Computed values

Task: estimate the r2SCAN+rVV10 result for Li₂MgSn (F4̄3m).
Answer: formation energy per atom -0.40 eV atom⁻¹

Task: estimate the DFT-r2SCAN result for LiGa₂ (I4/mmm).
Answer: formation energy per atom -0.11 eV atom⁻¹

Task: estimate the DFT-r2SCAN result for NiZn₃ (Fm3̄m).
Answer: formation energy per atom -0.13 eV atom⁻¹

Q: What does r2SCAN+rVV10 give for RbPS₂F₂ (C2/c)?
A: The formation energy per atom is -1.76 eV atom⁻¹.

Q: What does DFT-r2SCAN give for CsCu₃TiSe₄ (P2₁/m)?
A: The formation energy per atom is -0.88 eV atom⁻¹.

Q: What does DFT-PBEsol give for K₂ThV₂O₈ (R3̄m)?
A: The formation energy per atom is -2.71 eV atom⁻¹.

Q: What does DFT-r2SCAN give for ThCu2Sb2 (P-3m1)?
A: The formation energy per atom is -0.46 eV atom⁻¹.

Q: What does r2SCAN+U give for Sm₂CoAlO₆ (P2₁/c)?
A: The formation energy per atom is -3.12 eV atom⁻¹.

Task: estimate the DFT-HSE06 result for Mg(IO3)2 (P21).
Answer: formation energy per atom -0.84 eV atom⁻¹

Q: What does DFT-r2SCAN give for MoMn₂B (Cmcm)?
A: The formation energy per atom is -0.21 eV atom⁻¹.

Task: estimate the DFT-r2SCAN result for LaCeTaO₆ (P321).
Answer: formation energy per atom -3.49 eV atom⁻¹

Q: What does DFT-r2SCAN give for TaO(PO4) (Cc)?
A: The formation energy per atom is -2.79 eV atom⁻¹.

Q: What does DFT-r2SCAN give for RbLiBr₂ (Cmcm)?
A: The formation energy per atom is -1.87 eV atom⁻¹.

Task: estimate the DFT-r2SCAN result for CoSc(BO₃)₂ (R3̄).
Answer: formation energy per atom -2.57 eV atom⁻¹

Task: estimate the DFT-r2SCAN result for AlB₂C (R3̄m).
Answer: formation energy per atom 0.35 eV atom⁻¹

Q: What does DFT-PBEsol give for HgV₂O₆ (mercury(II) metavanadate) (C2/m)?
A: The formation energy per atom is -1.93 eV atom⁻¹.